{"formula": "transition state of the gas-phase protolysis WHCp2Cl + HCl → WCp2Cl2 + H2", "case": "along the singlet reaction coordinate", "xc": "ωB97X-D3(BJ)", "forming H–H bond length [Å]": 0.78, "Mayer bond order for the newly forming hydrogen–hydrogen bond": 0.79}